tetragonal TaNa3Se4 (space group #121) was studied in vdW-DF-cx, where its directionally averaged hole effective mass (harmonic mean) equals 1.808 m₀.

Within r2SCAN, tetragonal SnAl4As2Se (space group #121) is found to have a directionally averaged hole effective mass (harmonic mean) of 0.385 m₀ and an ω_max(Γ) of the simulation cell of 369.3 1/cm.

tetragonal CuRbCs4O2S (space group #123) was studied in r²SCAN+D4 (remark: doubtful), where its directionally averaged hole effective mass (harmonic mean) equals 2.385 m₀.

Within PBEsol, orthorhombic Li2RbKI4 (space group #38) is found to have a directionally averaged hole effective mass (harmonic mean) of 0.888 m₀ and an ω_max(Γ) of the simulation cell of 321.1 1/cm.

Within LDA, AlPOS3 (space group P1) (remark: doubtful) is found to have a directionally averaged hole effective mass (harmonic mean) of 1.252 m₀.

Within WC, monoclinic ZnMgGeSe2S2 (space group #5) is found to have a directionally averaged hole effective mass (harmonic mean) of 0.363 m₀ and a mixing energy relative to MgZnGeS4 and MgZnGeSe4 in the I-4 structure of 5.107 meV per atom.

tetragonal MgBaAsCl (space group #129) was studied in vdW-DF-cx, where its directionally averaged hole effective mass (harmonic mean) equals 1.731 m₀.

Within PBEsol, tetragonal Al4GaAs4Sb (space group #119) is found to have a directionally averaged hole effective mass (harmonic mean) of 0.191 m₀, a VRH shear modulus G of 37.22 GPa, an E_Hill of 94.23 GPa, an elastic stiffness constant C11 of 124.5 GPa and an elastic stiffness constant C12 of 27.04 GPa.

Cd6SeTe5 (space group R3) was studied in r2SCAN, where its directionally averaged hole effective mass (harmonic mean) equals 0.252 m₀.

Within PBEsol, hexagonal CuBiO2 (space group #194) is found to have a directionally averaged hole effective mass (harmonic mean) of 1.526 m₀ and an optical transition energy (median) of 4.597 eV.

rhombohedral NaCsH2 (space group #160) was studied in r2SCAN (remark: doubtful), where its directionally averaged hole effective mass (harmonic mean) equals 0.940 m₀.

Within rVV10, monoclinic SrGe2BrCl5 (space group #8) is found to have a directionally averaged hole effective mass (harmonic mean) of 1.418 m₀ and an ω_max(Γ) of the simulation cell of 224.7 1/cm.

Within LDA, hexagonal MgGeO2 (space group #186) (remark: doubtful) is found to have a directionally averaged hole effective mass (harmonic mean) of 1.254 m₀.

monoclinic K2Fr4I5Br (space group #12) was studied in r²SCAN+D3(BJ) (remark: doubtful), where its directionally averaged hole effective mass (harmonic mean) equals 1.446 m₀.

Within r²SCAN+D3(BJ)-ATM, CsIrO2 (space group P-3m1) (remark: doubtful) is found to have a directionally averaged hole effective mass (harmonic mean) of 1.521 m₀.

Within PBEsol, trigonal CdBe4MgTe6 (space group #143) is found to have a directionally averaged hole effective mass (harmonic mean) of 0.362 m₀, a VRH shear modulus G of 24.90 GPa, an E_Hill of 64.17 GPa, an ω_max(Γ) of the simulation cell of 475.6 1/cm, a mixing energy relative to Be5CdTe6 and Mg5CdTe6 in the P31m structure of 41.32 meV per atom and an isotropic Poisson ratio (VRH) of 0.288.